CH$_2$CHCH$_2$* → CH$_2$CCH$_2$* + H* on the Ni-terminated δ-Ni$_2$Si(100) surface (b < a < c setting) with 1.9 Cl/nm² preadsorbed, in-plane cell area 1.05 nm² / optB88-vdW//rev-vdW-DF2 (remark: not checked against measurements; the layer rearranges into a higher form than its reference, and a lower one may exist) / ΔE$_r$ (each adsorbed species calculated separately) 1.09 eV
elementary step cyclo[C(CH$_2$CO)CHCHCHCH]* → cyclo[C(CH$_2$C)CHCHCHCH]* + O* on the Ir(100) surface / r2SCAN+rVV10//rev-vdW-DF2 (remark: not checked against measurements) / ΔE$_r$ (each adsorbed species calculated separately) -0.06 eV
bond scission in SiCl$_3$* yielding SiCl$_2$* + Cl* on Si-terminated HfSi(210) (axes chosen so that b < c < a) / rev-vdW-DF2 (remark: not checked against measurements) / ΔE$_r$ (each adsorbed species calculated separately) -0.35 eV
the reaction SiClOCH3* → SiOCH3* + Cl* on Si-terminated ZrSi2(021) (axes c < a < b) / r2SCAN+rVV10//rev-vdW-DF2 (remark: not checked against measurements) / ΔE$_r$ (each adsorbed species calculated separately) -0.76 eV
reaction SiH2I2* → SiH2I* + I* on Si-terminated IrSi(011) (axes b < a < c) precovered with 2.5 CH2CHCH2 per nm², in-plane cell area 1.57 nm² / RPBE//rev-vdW-DF2 (remark: not checked against measurements; it may split as it lands) / ΔE$_r$ (each adsorbed species calculated separately) -0.81 eV
InN(10$\bar{1}$0) clean surface, reaction Si2H6(g) → SiH3* + SiH3* (dissociative adsorption; SiH3 goes to the N atom and SiH3 to the In atom) at two bonded surface atoms (bare In and bare N), A = 1.61 nm² per surface cell / HSE06-D3(BJ)//r2SCAN+rVV10 (remark: not checked against measurements) / energy of the product relative to the separated reactants -3.37 eV
dissociation of adsorbed HCO into adsorbed CH and O on Al(CH$_3$)-precovered Al/Co-terminated CoAl(110) (3.3 Al(CH$_3$)/nm²), in-plane cell area 0.91 nm² / r2SCAN+rVV10//rev-vdW-DF2 (remark: not checked against measurements; the energy of spin polarization is rev-vdW-DF2's; the program warned about an electronic state; the slab's lower magnetic state isn't used) / ΔE$_r$ (each adsorbed species calculated separately) -0.86 eV
Al(CH$_3$)$_3$* → Al(CH$_3$)$_2$* + CH$_3$* on aluminum-terminated θ-CuAl$_2$(001) with 2.2 preadsorbed dimethylaminopropoxide/nm², 1.83 nm² cell, dmap: 1-dimethylamino-2-propoxide / rev-vdW-DF2 (remark: this method puts whole depositions too far uphill; the surface itself rearranges) / ΔE$_r$ (each adsorbed species calculated separately) 0.26 eV